Simulation summary

crystal  case  method  remark  energy relative to the bulk rutile (P42/mnm) phase [meV per cation]  energy of the crystal that it was cut from relative to the bulk rutile (P42/mnm) phase [meV per cation]
a free-standing (101) film of 6 cation layers cut from anatase (I41/amd) TiO2  bare  one-shot HSE06 on r2SCAN+rVV10 orbitals and geometries  not checked against measurements; these methods wrongly put other TiO2 phases below rutile  28.4  -90.5